With HSE06, we obtain for ordered La2Ni3AuSi0.5Ge3.5 in I-42m, tetragonal (-1% biaxial strain in the (001) plane) a DOS near EF (about ±0.4 eV) of 0.386 states/eV per atom, a total energy per atom referenced to zero strain of 1.896 meV per atom and an avg. in-plane stress (+ = tension) of -1.761 GPa.
Calculations on Au3Ge in Pmmn with AM05 yield a DOS near EF (about ±0.4 eV) of 0.272 states/eV per atom.
With r2SCAN, we obtain for ordered TiNiSi0.5Ge0.5 in P2_1/m, monoclinic (at 4 GPa) (remark: doubtful: the average over energy may be far from the value at the Fermi level itself, and can even change the other way) a DOS near EF (about ±0.4 eV) of 0.465 states/eV per atom.
Calculations on HfZr5C3N3 in Cm, monoclinic (-3.6% biaxial strain in the (001) plane, other dimensions held) with LDA yield a DOS near EF (about ±0.4 eV) of 0.294 states/eV per atom.
Calculations on ZnLa5S8 in I-4 with PBEsol yield a DOS near EF (about ±0.4 eV) of 0.262 states/eV per atom.
With MS2, we obtain for LuAg7O12 in Im-3 a DOS near EF (about ±0.4 eV) of 0.315 states/eV per atom.
With SOGGA, we obtain for Ge5Se5S in Cm, monoclinic a DOS near EF (about ±0.4 eV) of 0.384 states/eV per atom.
Calculations on NbSn3S5Se3 in Cm, monoclinic with optB88-vdW yield a DOS near EF (about ±0.4 eV) of 0.321 states/eV per atom.
Calculations on FePd5Sb in P4/mmm (-1.5% uniaxial strain along [110]) with PBEsol yield a DOS near EF (about ±0.4 eV) of 0.541 states/eV per atom, a maximum spin magnetic moment on a single atom of 3.408 μ_B, a total energy per atom referenced to zero strain of 2.028 meV per atom and a uniaxial stress (+ tensile, − compressive) of -2.745 GPa.
Calculations on PbSi3 in P3m1 with PBEsol yield a DOS near EF (about ±0.4 eV) of 0.210 states/eV per atom.
With r2SCAN, we obtain for Y3ZnGa2 in I4/mmm, tetragonal (I4/mmm order with 67% unlike pairs) a DOS near EF (about ±0.4 eV) of 0.509 states/eV per atom and an energy relative to the ordered P4/mmm structure of -8.377 meV per atom.
With LDA, we obtain for NiPtAuZn in P4/mmm (no spin) a DOS near EF (about ±0.4 eV) of 0.970 states/eV per atom.
Calculations on Hf2ZrNi4Ge2Si2 in Immm, orthorhombic with HSE06 yield a DOS near EF (about ±0.4 eV) of 0.253 states/eV per atom.
With GAM, we obtain for MnIr4Ge6 in I-42m, tetragonal (remark: not the ground state) a DOS near EF (about ±0.4 eV) of 0.232 states/eV per atom, a spin polarization near the Fermi level of -16.68 % and a maximum spin magnetic moment on a single atom of 4.379 μ_B.
Calculations on ZrCrSi4C6 in Pmm2, orthorhombic (-3% uniaxial strain along [001], other dimensions held) with r2SCAN-L yield a DOS near EF (about ±0.4 eV) of 0.186 states/eV per atom, a spin polarization near the Fermi level of 32.55 % and a maximum spin magnetic moment on a single atom of 1.799 μ_B.
With r2SCAN, we obtain for CrWB8 in Pmn2_1, orthorhombic (at 12 GPa) a DOS near EF (about ±0.4 eV) of 0.098 states/eV per atom.
Calculations on La2Al4Si4ON in P4/mmm, tetragonal (on the lattice of La2Rh4Si4ON) with MS1 yield a DOS near EF (about ±0.4 eV) of 0.508 states/eV per atom.
Calculations on CoAg in R-3m, rhombohedral (spins alternating (10-11) planes) with LDA yield a DOS near EF (about ±0.4 eV) of 1.630 states/eV per atom and a maximum spin magnetic moment on a single atom of 1.387 μ_B.
With PBEsol, we obtain for RbLiAgF6 in P-31c (remark: doubtful: the average over energy may be far from the value at the Fermi level itself, and can even change the other way) a DOS near EF (about ±0.4 eV) of 0.606 states/eV per atom.
Calculations on ScMn2Al5 in I4/mmm, tetragonal with LDA yield a DOS near EF (about ±0.4 eV) of 0.476 states/eV per atom and a maximum spin magnetic moment on a single atom of 2.058 μ_B.
With HISS, we obtain for TaNb3Au8 in Immm a DOS near EF (about ±0.4 eV) of 0.212 states/eV per atom.
Calculations on Ta2OsIr2NiZn2 in C2 with PBEsol yield a DOS near EF (about ±0.4 eV) of 0.441 states/eV per atom.
With r2SCAN, we obtain for Hf2Mn4Al3 in P-3m1, trigonal (no spin) a DOS near EF (about ±0.4 eV) of 1.278 states/eV per atom and a total energy relative to the ferromagnetically initialized calculation of 256.5 meV per Mn atom.
Calculations on CsTlRuBr6 in P4_2/mmc, tetragonal with r2SCAN (remark: doubtful: the run may have ended in a false, metastable or unconverged electronic or spin state) yield a DOS near EF (about ±0.4 eV) of 0.427 states/eV per atom, a spin polarization near the Fermi level of -99.69 %, a maximum spin magnetic moment on a single atom of 1.468 μ_B and an energy relative to the ordered F-43m structure of -2.318 meV per atom.